{"compound": "monoclinic PtAu₂F₈", "space_group": "P2₁/c", "method": "r²SCAN", "field gradient Vzz (Au) [×10²¹ V/m²]": -22.6, "field gradient's asymmetry (Au)": 0.16, "quadrupole coupling size (Au) [MHz]": 299, "highest NQR line (Au) [MHz]": 150}
{"compound": "rhombohedral Ba₄CoOs₂O₁₂", "space_group": "R3̄m", "method": "r2SCAN+U", "field gradient Vzz (Os) [×10²¹ V/m²]": -7.18, "field gradient's asymmetry (Os)": 0.00}
{"compound": "orthorhombic Sc₂Au", "space_group": "Pnma", "method": "r²SCAN", "lowest plasmon [eV]": 12.27}
{"compound": "Cr3FeRh4", "space_group": "I4/mmm", "method": "r2SCAN + spin-orbit coupling", "orbital moments (spins along c, Fe) [μB]": 0.051, "orbital moments (spins along c, Rh) [μB]": 0.016, "orbital moments (spins along a, Fe) [μB]": 0.053, "orbital moments (spins along a, Rh) [μB]": 0.015}
{"compound": "Ba3Al2P4", "space_group": "Pnma", "method": "HSE06 + spin-orbit coupling", "undoped Seebeck coefficient with scattering by density of states (900 K) [μV/K]": -268}
{"compound": "β-manganese dioxide", "space_group": "P4₂/mnm", "system": "300 K", "method": "r2SCAN+U", "lattice thermal conductivity (a) [W/(m K)]": 48, "lattice thermal conductivity (b) [W/(m K)]": 48, "experimental value": "MnO2 (phase not stated): thermal conductivity = 7.234 W/(m K) (298 K)"}
{"compound": "tetragonal PrCo₄B₄", "space_group": "P4₂/n", "method": "r²SCAN", "mean Bader charge (Co) [e]": 0.03}
{"compound": "rhombohedral SrBi₂Al₂O₇", "space_group": "R32", "method": "r²SCAN", "rms displacement along one axis at 298 K (Sr) [Å]": 0.098, "rms displacement along one axis at 298 K (Bi) [Å]": 0.097, "rms displacement along one axis at 298 K (Al) [Å]": 0.091, "rms displacement along one axis at 298 K (O) [Å]": 0.126}
{"compound": "chalcopyrite AIS", "method": "r²SCAN", "hole polaron mass [m_e]": 0.72}
{"compound": "rhombohedral Sb₂TeSe₂", "space_group": "R3̄m", "method": "HSE06 + spin-orbit coupling", "undoped conductivity over relaxation time (600 K) [×10¹⁸ per Ω m s]": 0.037, "undoped conductivity over relaxation time (900 K) [×10¹⁸ per Ω m s]": 0.44}
{"compound": "tetragonal CoNiCu", "space_group": "P4/nmm", "method": "r2SCAN + spin-orbit coupling", "magnetic anisotropy constant [MJ/m³]": -0.57, "magnetic anisotropy energy [meV per magnetic atom]": -0.058}
{"compound": "tetragonal Au₂SiTe₄", "space_group": "I4̄2m", "system": "Mössbauer signal from 197Au nuclei", "method": "r2SCAN+rVV10", "quadrupole splitting (Au) [mm/s]": -0.75, "field gradient Vzz (Au) [×10²¹ V/m²]": -7.08, "field gradient's asymmetry (Au)": 0.00}